gaseous MoF3⁺, triplet, cation of: molybdenum trifluoride
functional: ωB97X-D3(BJ)
shortest center-to-ligand Mo-F distance: 1.762 Å
maximum centre-to-ligand Mo–F distance: 1.783 Å
smallest F–Mo–F bond angle: 106 degrees
largest fluorine–molybdenum–fluorine bond angle: 127 degrees